Crystal; Symmetry; Case; Theory; Remark; Result
zinc-blende GeSi; -; Be atom occupying a Ge lattice site, modeled as ordered, charge state q = -2; r²SCAN + T-matrix; "not checked against measurements; the real, disordered material conducts heat much less well"; lowest resonance frequency of phonon scattering from scattering phase shifts, sharp and broad resonances alike 4.8 THz
wurtzite Ga₀.₆₇Sc₀.₃₃N(0001) film sandwiched between Rh-terminated RhAl(001) electrodes under short-circuit conditions; -; film thickness: 8 cation planes, alloy order: zigzag minority-cation chains, electrodes: CsCl-type RhAl strained to the film, interfaces: abrupt, single domain; PBEsol with a finer k-mesh on r²SCAN+rVV10 geometries; "the same calculation in r2SCAN+rVV10 missed its lab check; includes any change in the interface's bonding"; switching-induced shift of the electron injection barrier (P away from minus toward the electrode) 0.45 eV
gas-phase reaction Hf(CH3O)3Cp + SiH(OSiH3)3 → HfH(CH3O)3 + Si(OSiH3)3(cyclo[CHCHCHCHCH]); -; "second reactant: a molecular model of a hydride; surface modeled: silica"; r²SCAN-D4//ωB97X-D3(BJ); not checked against measurements; enthalpy change of the reaction at 298 K 131.9 kJ/mol
an O vacancy with added 2 H near the interface of amorphous La2O3 on amorphous SiO2; -; 6.0 Å into the amorphous SiO2 from interface 1; r²SCAN; "one site in one model; this method missed its lab check"; "equilibrium Si-H bond length, charge state 0 1.463 angstrom; harmonic ν(Si-H) at charge state 0 2326 1/cm; anharmonic Si-H stretch LVM frequency, charge state 0 2262 1/cm; harmonic ω(Si-D) at charge state 0 1674 1/cm; anharmonic Si-D stretching frequency, charge state 0 1640 1/cm"
the reaction Ni(iPr-dad)2* → Ni(iPr-dad)* + iPr-dad* on Ni/Si-terminated NiSi(111) precovered with 1.3 N(CH3)2 per nm²; -; 1.54 nm² cell, iPr-dad: 1,4-diisopropyl-1,4-diazabutadiene; RPBE//rev-vdW-DF2; "the barrier may be too high, as the path starts above the reactants' lowest state; the clean surface's value is doubtful; DFT didn't follow the whole path"; change in apparent activation energy relative to the clean surface, both measured from the gas phase 1.04 eV
wurtzite AlN; P6₃mc; defect pair of a Ca atom occupying an Al lattice site and a vacant N site, charge -2, atom: Al with 3 N at 1.92 to 1.98 Å, 1.9 Å from the defect; HSE06 ΔSCF on r²SCAN geometries; such values missed their lab check, which had only other elements; Al 2p XPS chemical shift relative to the defect-free host -1.67 eV
W2C; P-31m; La migration by the vacancy mechanism, on W's site, paired with a vacancy of W, rich limits set by the pure elements or spontaneous vacancies, ignoring other compounds; RPBE on r²SCAN geometries; "the same calculation in r2SCAN missed its lab check; diffusion in real samples may be far faster"; "E_a for diffusion, equilibrium c_v, W-rich 3.39 eV; E_a for diffusion, equilibrium c_v, C-rich 3.34 eV"
Si₂=N• dangling bond with added H near the polar-face Si₃N₄/Al₀.₂₅Ga₀.₇₅N interface; -; 4.6 Å into amorphous Si₃N₄ from interface 2 (N face, (000-1), of Al₀.₂₅Ga₀.₇₅N); HSE06; "one site in one model; a lower structure may be missing; not checked against measurements"; ΔE(passivation) with H₂ molecules as the source or sink of atoms, for ε_F at midgap in Al₀.₂₅Ga₀.₇₅N (negative values exothermic) -2.21 eV
zinc indium gallium oxide (ZnInGaO₄); R3m; Ag atom occupying a Ga lattice site, modeled as ordered, uncharged defect; HSE06 (partly with r²SCAN force constants) + T-matrix; "not checked against measurements; the real, disordered material conducts heat much less well"; lowest resonance frequency of phonon scattering from scattering phase shifts, sharp and broad resonances alike 2.5 THz
amorphous Ga-Zn mixed oxide with a molar Ga-to-Zn ratio of 5:1; -; "O atom (neighbours Ga at 1.81 Å (which has 4 O), Ga at 1.91 Å (3 O), Zn at 1.94 Å (4 O); 3.16 Å from the defect) at an O vacancy (charge 0; the missing O was bonded to 3 Ga; nearest metals Ga at 1.6 Å, Ga at 1.6 Å, Ga at 2.9 Å, Zn at 3.7 Å and Ga at 3.7 Å), broadening = 1 eV, energy calibrated to expt. ZnO peak"; r²SCAN with half a core hole; "not checked against measurements; a learned potential made the glass"; "oxygen K-edge photoabsorption cross section at peak 1 of 2 0.87 Mb; σ_peak (O K-edge, 2nd of 2 peaks) 1.41 Mb"
O vacancy close to the o-Hf₀.₅Zr₀.₅O₂(100)/a-Al₂O₃ heterointerface; -; at a depth of 3.9 Å in amorphous Al₂O₃ from interface 2, 3-fold coordinated by Al; HSE06; "one site in one model; a metastable level; not converged with the cell's size; this method missed its lab check"; "Fermi energy, from the orthorhombic Hf₀.₅Zr₀.₅O₂ VBM, at which charge states +1 and 0 are equally stable 3.45 eV; (+1/0) transition level below the conduction band minimum of orthorhombic Hf₀.₅Zr₀.₅O₂ 2.12 eV; thermodynamic transition level ε(+1/0) relative to the valence band maximum of amorphous Al₂O₃ 3.12 eV; E_CBM(a-Al₂O₃) − ε(+1/0) 2.32 eV"
Ta; Im-3m; Br interstitial, P_Br₂ = 1 bar, solid solution only, compounds not considered; PBEsol on rescaled r²SCAN geometries; not checked against measurements; "base-10 logarithm of the solid solubility of bromine at 100 °C in atoms per matrix atom -57.0; base-10 logarithm of the solid solubility of bromine at 400 °C in atoms per matrix atom -33.7; base-10 logarithm of the solid solubility of bromine at 800 °C in atoms per matrix atom -22.8"